the gas-phase reaction P(SiMe3)Cl2 → PCl2 + SiMe3 was studied in PBE0-D3(BJ), where its R(P-Si_LG) in the reactant, LG = leaving group equals 2.297 Å, its total bond order to the leaving ligand (Wiberg-Mayer analysis) equals 0.87, its relaxed force constant of the dissociating bond equals 164 N/m, its Bader charge of the leaving ligand in the reactant equals 0.66 e and its electronic dissociation energy to unrelaxed fragments equals 283 kJ/mol. Within PBE0-D3(BJ), the gas-phase reaction PH2(SiH3) → PH2 + SiH3 is found to have a R(P-Si_LG) in the reactant, LG = leaving group of 2.255 Å, a total bond order to the leaving ligand (Wiberg-Mayer analysis) of 1.02, a relaxed force constant of the dissociating bond of 190 N/m, a Bader charge of the leaving ligand in the reactant of 0.55 e and an electronic dissociation energy to unrelaxed fragments of 306 kJ/mol.